Calculated properties

Task: estimate the HSE result for UTlO3 (#221).
Answer: calculated minimum direct energy gap 3.64 eV

Q: What does r2SCAN+rVV10 give for Hg3PaTe2Cl6 (P21/c)?
A: The occupied Te 5s band centre relative to the VBM is -12.44 eV, the electron occupation of the 5p subshell per tellurium atom is 4.4, the occupied Te 5p band centre relative to the VBM is -3.67 eV, the electron occupation of the 3p subshell per chlorine atom is 5.4 and the occupied Cl 3p band centre relative to the VBM is -4.09 eV.